## Al4P3Sb (Cm), +1.2% shear strain between [010] and [001]
DFT-r2SCAN results
remark: doubtful
hole mass (harmonic mean over directions): 0.301 m_e

## silica (Ima2), +1.5% (001) biaxial strain
DFT-PBEsol results
remark: doubtful
hole mass (harmonic mean over directions): 4.082 m_e

## AlInGaScO₆ (Cm)
DFT-PBE results
remark: doubtful
hole mass (harmonic mean over directions): 2.057 m_e

## PbWSi₂O₈ (Pm)
DFT-r2SCAN results
hole mass (harmonic mean over directions): 0.833 m_e

## KCuBrI (R3m), at 1.5 GPa
DFT-PBE results
remark: doubtful
hole mass (harmonic mean over directions): 0.784 m_e

## Si₂GeO₆ (C222), +1% (010) biaxial strain
DFT (LDA) results
remark: doubtful
hole mass (harmonic mean over directions): 2.801 m_e

## ordered W₀.₅Mo₀.₅SSe (P3m1)
optB86b-vdW results
hole mass (harmonic mean over directions): 0.809 m_e

## rock salt silver bromide (Fm-3m)
WC results
hole mass (harmonic mean over directions): 0.564 m_e
experiment: hole mass 1.71 m_e (single crystal, polaron mass; one of two values from band anisotropy, cyclotron resonance)

## CdZnGa4O8 (C2/m)
PBE+D3(BJ) results
remark: doubtful
hole mass (harmonic mean over directions): 1.640 m_e

## TiSnPb₂O₆ (Pmm2)
DFT-PBEsol results
remark: doubtful
hole mass (harmonic mean over directions): 0.576 m_e

## Al₅Ga₂As₇ (C2)
DFT-PBE results
hole mass (harmonic mean over directions): 0.196 m_e

## ordered Na₀.₅Li₀.₅MgF₃ (Amm2), at p = 10 GPa
DFT-r2SCAN results
hole mass (harmonic mean over directions): 2.289 m_e

## ordered Si₀.₅Ge₀.₅ (P2₁/m), -1% (001) biaxial strain
DFT-PBEsol results
remark: doubtful: the gap is so narrow that the bands may be inverted
hole mass (harmonic mean over directions): 0.153 m_e

## Cd2MnSiO6 (Fm-3m)
DFT-r2SCAN results
remark: not the ground state
hole mass (harmonic mean over directions): 1.305 m_e
largest spin moment on one atom: 2.368 μB

## Ti₂BiKO₆ (P4/mmm)
DFT-PBEsol results
remark: doubtful
hole mass (harmonic mean over directions): 1.522 m_e

## ZrSSe, two-dimensional structure
optB88-vdW results
hole mass (harmonic mean over directions): 0.209 m_e

## InScO₃ (R3c), -1.5% (10-10) biaxial strain
DFT-PBEsol results
hole mass (harmonic mean over directions): 1.918 m_e
energy relative to the unstrained cell: 4.655 meV/atom
mean in-plane stress, positive in tension: -3.818 GPa

## Ca2MgZn3O6 (R3), -3% biaxial strain in the (0001) plane, other dimensions held
DFT-PBEsol results
hole mass (harmonic mean over directions): 2.091 m_e

## Zr₃La₄O₁₂ (R-3), -0.5% (0001) biaxial strain
SCAN results
hole mass (harmonic mean over directions): 1.201 m_e

## calcium zirconate (Cm), -0.8% (010) biaxial strain
DFT-PBE results
remark: doubtful
hole mass (harmonic mean over directions): 2.557 m_e

## Ti₂SnPb₃O₉ (P4mm)
LAK results
hole mass (harmonic mean over directions): 0.632 m_e

## SbTaF₈ (P2/m)
DFT-r2SCAN results
hole mass (harmonic mean over directions): 1.346 m_e

## MoSSe (P-6m2)
GLLB-SC results
hole mass (harmonic mean over directions): 0.804 m_e

## Na₂TeCl₃Br₃ (R3m)
DFT-PBEsol results
hole mass (harmonic mean over directions): 1.489 m_e